* rearranged NH2/NH-functionalized a-Si3N4 surface, one impact of a neutral 5 eV H atom, θ_i = 0°, aimed at a spot 0.1 Å from the highest-lying Si atom, trajectory line 0.60 Å from H lying 0.7 Å above the top and 0.66 Å from N lying at the top, T = 0 K, depth counted down from the host's highest atom, negative above it: r²SCAN molecular dynamics (remark: one trajectory, not a mean; a learned potential made the glass) depth of the projectile (at 12 fs) -0.49 Å, depth of the projectile (at 15.6 fs) -0.02 Å, depth of the projectile (at 67.9 fs) -0.92 Å, depth of the projectile (at 123.2 fs) -0.10 Å, depth of the projectile (at 165.7 fs) -0.76 Å, depth of the projectile (at 230 fs) 0.24 Å
* GaN(0001) with 0.75 ML Cl (three per four top-layer Ga atoms), one impact of a neutral 15 eV Ar atom, impinging along the normal, 0.1 Å off the middle of the widest gap between top atoms, lateral distances 0.89 Å to Ga sitting 0.1 Å below the top and 0.96 Å to N sitting 0.7 Å below the top, 0 K slab, depths referenced to the host's top atom (positive below, negative above): r²SCAN molecular dynamics (remark: one trajectory, not a mean) depth of the projectile (at 1.3 fs) -4.79 Å, depth of the projectile (at 8.9 fs) -4.14 Å, depth of the projectile (at 16.6 fs) -3.49 Å, depth of the projectile (at 24.7 fs) -2.85 Å, depth of the projectile (at 33.5 fs) -2.21 Å, depth of the projectile (at 43.6 fs) -1.58 Å
* adsorbate-free monoclinic HfO2(-111), one impact of a neutral 25 eV He atom, incidence along the surface normal, impact parameter 0.80 Å with respect to O at 1.2 Å depth and 1.59 Å with respect to Hf at 1.2 Å depth, surface temperature 0 K, depth counted downward from the top host atom: r²SCAN molecular dynamics (remark: one trajectory, not a mean) depth of the projectile (at 319.2 fs) 2.96 Å
* adsorbate-free Mo(110), one impact of a neutral 50 eV Ar atom, incident angle 75° (0° = normal), undeflected path 1.79 Å from one Mo and 1.24 Å from a second, both in the top layer, sample at 0 K, depths referenced to the topmost host atom, negative outward: r²SCAN molecular dynamics (remark: one trajectory, not a mean) depth of the projectile (at 0.8 fs) -4.19 Å, depth of the projectile (at 5 fs) -4.02 Å, depth of the projectile (at 9.2 fs) -3.86 Å, depth of the projectile (at 13.4 fs) -3.69 Å, depth of the projectile (at 17.6 fs) -3.52 Å, depth of the projectile (at 21.7 fs) -3.35 Å